Simulation summary

| compound | symmetry | case | method | remark | Voronoi atomic spin population ρ [electrons] |
|---|---|---|---|---|---|
| diamond cubic silicon | Fd$\bar{3}$m, #227 | substitutional Au complexed with substitutional B, charge +1, spin 1/2, about C3v symmetry, nucleus: Si with 4 Si at 2.35 to 2.38 Å, 7.92 Å from the atom with the most spin, mean of 3 alike | DD-PBE0 on HSE06 geometries | sensitive to the k-mesh | 0.009 |
| 4H-silicon carbide | - | C antisite on the Si site complexed with a missing Si atom, 4H polytype, charge -2, spin 1, on the hexagonal site of Si and the quasi-cubic site of Si, about C1 symmetry, nucleus: Si with 4 C at 1.87 to 1.91 Å, 1.89 Å from the atom with the most spin, mean of 2 alike | r2SCAN on HSE06 geometries | - | 0.004 |